Computed values

PBEsol predicts that Sr$_2$Ir$_2$CuSi$_3$ (Amm2) (remark: without LO-TO splitting) has a top zone-centre optical mode of 406 1/cm.
HSE12s gives TiAgIn(11$\bar{2}$0) surface (P6$_3$/mmc) (7.0 Å thick) a computed band gap of 0.00 eV.